First-principles data

aluminum arsenide in F-43m, in biaxial tension in (100), equal strains in the plane, free along its normal by DFT-r2SCAN → elastic strain energy per atom under a biaxial strain of 0.8% 1.1 meV/atom, elastic strain energy per atom under a biaxial strain of 2% 6.6 meV/atom, elastic strain energy per atom under a biaxial strain of 4% 25.2 meV/atom, elastic strain energy per atom under a biaxial strain of 6% 54.3 meV/atom, elastic strain energy per atom under a biaxial strain of 8% 92.5 meV/atom, elastic strain energy per atom under a biaxial strain of 10% 138.7 meV/atom
short-circuited SrNbO3(001)/wurtzite GaN(0001)/SrNbO3(001) capacitor with SrO-terminated electrodes, 8 cation planes thick, cubic perovskite SrNbO3 strained to fit the film, abrupt single-domain model by r²SCAN+rVV10 (remark: not checked against measurements) → electrode ε2 (lower principal value, matched to film, tensile +) -3.2 %, maximum principal strain of the electrode matched to the film (tensile positive) 0.6 %
corundum (alumina), lanthanum replacing aluminum adjacent to zirconium replacing aluminum, charge +2, spin 1/2, about C1 symmetry, nucleus: Zr with 6 O at 2.00 to 2.10 Å, part of the defect, 5.41 Å from the atom with the most spin by DFT-HSE06 (remark: the isotropic part lacks core polarization) → anisotropic component (A∥ − A_iso)/2 of the ⁹¹Zr hyperfine tensor -0.05 MHz
α-quartz SiO2(10-10) with 7.6 vicinal silanols per nm², after adsorbing 3.1 HCl per nm², 1.31 nm² cell by r²SCAN+rVV10 → average Bader charge on added Cl atoms coordinated to 1 H -0.45 e, d(Cl-H), mean for added Cl bonded to 1 H 1.336 Å